{"formula": "Hf4Ru3Co", "sg": "#47", "xc": "r²SCAN", "N(E) within ~0.2 eV of EF [states/eV per atom]": 0.365, "electron spin polarization in an energy window around EF [%]": 48.94, "highest spin magnetic moment among all atomic sites [μ_B]": 1.414}
{"formula": "Mg3Y3RhAgCu", "sg": "#174", "xc": "GGA-PBEsol", "remark": "doubtful", "N(E) within ~0.2 eV of EF [states/eV per atom]": 0.820}
{"formula": "RhRu6Pt", "sg": "P-6m2", "xc": "HSE", "N(E) within ~0.2 eV of EF [states/eV per atom]": 0.662, "polycrystalline shear modulus in the Voigt-Reuss-Hill approximation [GPa]": 180.6, "VRH Young's modulus [GPa]": 462.1, "elastic modulus C11 [GPa]": 616.5, "elastic modulus C12 [GPa]": 205.1, "elastic modulus C13 [GPa]": 203.9}
{"formula": "NbCo2Pt", "sg": "#225", "xc": "GGA-PBEsol", "N(E) within ~0.2 eV of EF [states/eV per atom]": 1.352, "average vF [10⁵ m/s]": 2.143, "electron spin polarization in an energy window around EF [%]": -58.27, "highest spin magnetic moment among all atomic sites [μ_B]": 0.535}
{"formula": "FeNiCu2", "sg": "#119", "case": "on the lattice of FePtCu2", "xc": "DFT-LDA", "N(E) within ~0.2 eV of EF [states/eV per atom]": 0.918, "average vF [10⁵ m/s]": 2.561, "electron spin polarization in an energy window around EF [%]": -64.30, "highest spin magnetic moment among all atomic sites [μ_B]": 2.814, "magnetocrystalline anisotropy energy (positive for an easy axis) [meV per atom]": -0.049, "Ku [MJ/m³]": -0.650}
{"formula": "PbSiAs2", "sg": "#156", "xc": "GGA-PBEsol", "N(E) within ~0.2 eV of EF [states/eV per atom]": 0.348, "average vF [10⁵ m/s]": 6.607}
{"formula": "SrAuAs", "sg": "P-6m2", "case": "+1.6% biaxial strain in the (0001) plane", "xc": "r²SCAN", "N(E) within ~0.2 eV of EF [states/eV per atom]": 0.033, "strain energy [meV per atom]": 7.206, "average in-plane stress (σxx + σyy)/2 (tensile > 0) [GPa]": 2.878}
{"formula": "MoFe3B4", "sg": "#6", "xc": "MGGAC", "N(E) within ~0.2 eV of EF [states/eV per atom]": 0.450, "electron spin polarization in an energy window around EF [%]": -27.81, "highest spin magnetic moment among all atomic sites [μ_B]": 2.505}
{"formula": "AsTe", "sg": "#225", "case": "-1% uniaxial strain along [001]", "xc": "DFT-LDA", "N(E) within ~0.2 eV of EF [states/eV per atom]": 0.490, "average vF [10⁵ m/s]": 15.86, "strain energy [meV per atom]": 1.164, "uniaxial stress (+ tensile, − compressive) [GPa]": -1.596}
{"formula": "beta-TiIr", "sg": "#221", "case": "at 8 GPa", "xc": "HSE", "N(E) within ~0.2 eV of EF [states/eV per atom]": 0.776}
{"formula": "In2Al7", "sg": "#162", "xc": "PBEsol+D3(BJ)", "N(E) within ~0.2 eV of EF [states/eV per atom]": 0.380}
{"formula": "Ni5GaP", "sg": "#123", "case": "on the lattice of Pd5GaP", "xc": "AM05", "N(E) within ~0.2 eV of EF [states/eV per atom]": 0.363}
{"formula": "Y2OsNiGe4", "sg": "#38", "xc": "GGA-PBEsol", "N(E) within ~0.2 eV of EF [states/eV per atom]": 0.533, "polycrystalline shear modulus in the Voigt-Reuss-Hill approximation [GPa]": 29.92, "VRH Young's modulus [GPa]": 82.50, "νH": 0.379, "vL (polycrystal) [km s⁻¹]": 4.330, "polycrystalline transverse sound velocity [km s⁻¹]": 1.913}
{"formula": "V3B4", "sg": "#71", "case": "-3% uniaxial strain along [001]", "xc": "EV93", "N(E) within ~0.2 eV of EF [states/eV per atom]": 0.404}
{"formula": "La4RhCu3", "sg": "#25", "xc": "HSE", "N(E) within ~0.2 eV of EF [states/eV per atom]": 0.688, "polycrystalline shear modulus in the Voigt-Reuss-Hill approximation [GPa]": 13.97, "VRH Young's modulus [GPa]": 38.50, "νH": 0.379, "vL (polycrystal) [km s⁻¹]": 3.203, "polycrystalline transverse sound velocity [km s⁻¹]": 1.416}
{"formula": "B11 TiAu", "sg": "P4/nmm", "case": "-2% biaxial strain in the (001) plane", "xc": "HSE", "N(E) within ~0.2 eV of EF [states/eV per atom]": 0.360, "average vF [10⁵ m/s]": 6.169}